Computed values

Al4P3As (space group P-4m2), +1.6% uniaxial strain parallel to [100] by OFR2 => volume per atom 21.1 Å³/atom